Simulation summary

* AlBAsSb (space group Pmm2), +1% biaxial strain in the (001) plane: vdW-DF-cx near-Fermi-level density of states (DOS, window half-width ≈ 0.2 eV) 0.050 states/eV per atom
* Al2NP (space group Pmn21), under biaxial strain of -1% in the (001) plane: r2SCAN longest center-to-vertex distance in the N coordination polyhedron 2.008 Å, (001) out-of-plane strain 0.524 %
* Mg4IrMn (space group I422): PBEsol magnetic moment per atom 0.66 μB/atom
* MnFe2Si (space group Fm-3m): HSE06 (remark: doubtful; without LO-TO splitting) ω_max(Γ) 519 cm-1
* NbF4 (space group I4/mmm), -1% uniaxial strain along [100]: vdW-DF-cx average volume per atom 13.4 Å3/atom
* HfTi2C2N (space group P3m1): HSE06 near-Fermi-level density of states (DOS, window half-width ≈ 0.2 eV) 0.161 states/eV per atom
* TiAgGa2 (space group P4/mmm): MACE-MPA-0 (machine-learned potential) bulk elastic modulus 104 GPa
* CaGeO3 (space group Cmcm), constrained to the CaSnO3 lattice: LMBJ theoretical energy gap 3.26 eV
* TaNi5 (space group F-43m), ε_[111] = +1.2%, uniaxial: r2SCAN average volume per atom 11.6 Å3/atom
* KGaC2O6 (space group R-3), constrained to the KAlC2O6 lattice: r2SCAN theoretical energy gap 4.71 eV
* CsTlLi2Sn2S4 (space group Cm): MACE-MPA-0 (machine-learned potential) average volume per atom 29.7 Å3/atom
* ordered Ba0.5Sr0.5Cl2 (space group P4/mmm), (1+1) SL: LDA+SOC electron effective mass m* 0.45 m_e
* NiPdAu2Sb8 (space group I4/mmm): r2SCAN average volume per atom 24.7 Å3/atom
* Na2Ca2SbBi (space group P4mm): PBEsol (remark: doubtful) directionally averaged hole effective mass (harmonic mean) 1.110 m_e
* Pd3Ni3Ge2Si (space group P-62m): r2SCAN ab-plane electron-phonon resistivity at room temperature 17.37 micro-ohm cm, c-axis electron-phonon resistivity at room temperature 15.90 micro-ohm cm, λep 0.222, 300 K electron mean free path 12.05 nm
* ilmenite-type LiNbO3 (space group R-3), +2% biaxial strain in the (11-20) plane, other dimensions held: CHGNet 0.3.0 (machine-learned potential) minimum optical phonon frequency ω_min at the Γ point (imaginary modes negative) 22.30 cm-1
* wurtzite GaAs (space group P63mc), under biaxial strain of +3% in the (11-20) plane: HSE06 (11-20) out-of-plane strain -1.321 %
* Mg2STe (space group P3m1): PET-OMAD-S (machine-learned potential) (remark: without LO-TO splitting) ω_max(Γ) 338 cm-1
* Sr2SeH2 (space group I4/mmm), [110]–[001] shear strain: +2.25%: r2SCAN strain energy Es 0.552 meV per atom, shear component of the stress tensor 0.390 GPa
* B2Ga2Al3P7 (space group R3m), constrained to the B2Ga2Al3As7 lattice: r2SCAN minimum optical phonon frequency ω_min at the Γ point (imaginary modes negative) 54.83 cm-1
* Rb5K3S4 (space group Pm): r2SCAN electron effective mass m* 0.33 m_e
* Bi2AlGaO6 (space group Cm): HSE06 average nearest-neighbor distance around Ga (CN = 5) 1.935 Å, average nearest-neighbor distance around Al (CN = 5) 1.870 Å
* SnSi5 (space group Imm2): r2SCAN average volume per atom 22.2 Å3/atom
* MnGa2S4 (space group I-4), under biaxial strain of -3% in the (001) plane: PBEsol+DMFT largest paramagnetic-state d-shell local moment at long times 4.765 μB, largest instantaneous d-electron local moment 4.790 μB